| formula | symmetry | system | theory | remark | result |
|---|---|---|---|---|---|
| wurtzite Al0.75Sc0.25N doped with Be on 18.8% of cation sites and charge-compensated by vacancies on 6.25% of the N sites | - | zero external stress, random alloy modelled by one Al27Sc12Be9N45 SQS | r2SCAN+rVV10 | - | average Z*_Born(N) for directions perpendicular to c -2.67 e; mean Born dynamical charge of N along [0001] or [001] (c axis) -2.86 e |
| amorphous In-Zn-O with In:Zn = 1:5 | - | Zn atom (bonded to 5 O at 2.01 to 2.15 Å), melt-quench model no. 2, without defects | r2SCAN with semicore states | such values missed their lab check; a learned potential made the glass | QCC C_Q for Zn-67 17.0 MHz |
| (Mg, Zr)-codoped w-GaN with Mg on 8.33% and Zr on 8.33% of cation sites | - | zero stress, one Ga40Mg4Zr4N48 SQS supercell, coherent switching path through the planar layered-hexagonal structure | PBEsol | the same calculation in r2SCAN+rVV10 missed its lab check; real films switch at far lower fields | homogeneous-switching coercive field from the path's steepest slope, forward 29.3 MV/cm; ideal coercive field from the steepest point of the switching energy profile, backward 27.8 MV/cm |
| wurtzite AlN | P63mc | Se on N's site, charge +1, no free-carrier scattering, averaged over directions | PBEsol (partly with r2SCAN force constants) + T-matrix and Boltzmann transport | the same calculation in r2SCAN missed its lab check on dopants that give free carriers; the defect's scattering is probably a little low | critical defect concentration for a 10% drop in κ_L at 300 K 2.8e+18 cm⁻³; critical defect concentration for a 50% drop in κ_L at 300 K 5e+19 cm⁻³ |